formula & case & method & remark & result \\
\hline
nitrogen-on-oxygen substitutional defect in InGaZnO$_{4}$ (amorphous, low density, 5.24 g/cm³) & O site originally coordinated by two Zn at 1.99 and 2.00 Å and two In at 2.05 and 2.16 Å & hybrid DFT (HSE06) & a learned potential made the glass; not checked against measurements, and a related check on crystals missed; one site in one model & transition level ε(-/+) measured from the VBM 1.49 eV \\
amorphous phase of In-Ga-Zn-O with 4:1:1 cation stoichiometry & O atom (neighbours Ga at 1.84 Å (which has 5 O), In at 2.06 Å (6 O), In at 2.17 Å (6 O)), melt-quench model no. 2, without defects & LAK ΔSCF on r²SCAN geometries & not checked against measurements; a learned potential made the glass & O 1s binding energy relative to the average for oxygen in the defect-free film -0.25 eV \\
bimolecular surface reaction of RhF$_{5}$ and AlH$_{3}$F adsorbates to RhHF$_{5}$ and AlH$_{2}$F adsorbates on the (111) face of rhodium & - & RPBE//rev-vdW-DF2 & a much lower path may exist; only an estimate, as no saddle converged; further bonds break past the saddle & activation energy E$_{a}$ (reference: reactants adsorbed separately) 2.17 eV \\
tetragonal (P42/nmc) ZrO2 with Si on 6.25% of the cation sites and uncompensated vacancies on 3.12% of the O sites & stress-free, one quasi-random Zr30Si2O62 cell & r²SCAN+rVV10 & - & ⟨Z*⟩ of Si 3.69 e; ⟨Z*⟩ of Zr 5.30 e; ⟨Z*⟩ of O -2.69 e \\
bare TiN(111), ending in Ti & surface Ti atom (bonded to 6 N; 2.3 Å below the surface's top heavy atom; one of 12 alike) & PBEsol ΔSCF on r²SCAN+rVV10 geometries & its lab check passed, but had no case like this & Ti 2p3/2 CLS relative to the substrate component -0.07 eV \\
gaseous Rh(SiH3)(CO)4⁺ & doublet, cation of: tetracarbonyl(silyl)rhodium & ωB97X-D3(BJ) & - & zero-point vibrational energy 1.575 eV \\
rhombohedral perovskite LaAlO$_{3}$ & N incorporated on the O sublattice, ground-state configuration in each charge state & hybrid DFT (HSE06) & rough, as the host's stress is far from linear; the supercell may bias an open shell's anisotropy; not checked against measurements & ΔE^f (q = 0, hydrostatic, ΔV/V$_{0}$ = -1.5%) 46 meV; ΔE^f (q = 0, hydrostatic, ΔV/V$_{0}$ = +1.5%) -46 meV; change in defect formation energy at +2% biaxial strain in the (001) plane for charge state 0 -119 meV; formation energy at -1% strain under [100] uniaxial stress relative to the unstrained crystal, charge state 0, energetically most favourable orientation -23 meV; formation energy at +1% strain under [100] uniaxial stress relative to the unstrained crystal, charge state 0, energetically most favourable orientation -45 meV \\
Hf(NH)Cl* → Hf(HCl)N* on Hf/N-terminated HfN(100) & - & rev-vdW-DF2 & this method missed its lab check; the program warned about an electronic state; probably too high; no saddle, and the path may rise further; a reactant or product has no intact minimum & maximum energy along the proposed reaction path, relative to the adsorbed reactant 3.25 eV \\